DFT results

When a Mo dopant on an In site adjacent to a N dopant on an O site (MoIn–NO) in bixbyite In2O3 (S = 1/2 center of charge +1 and roughly C1 symmetry, on the In site coordinated by 6 O at 2.19 Å on average) is calculated with PBEsol on HSE06 geometries (remark: not a gapped ground state in this method), the summed spin population Σρ(In) is 0.13 electrons, the summed spin population Σρ(Mo) is 0.61 electrons, the summed spin population Σρ(N) is -0.03 electrons and the summed spin population Σρ(O) is 0.29 electrons.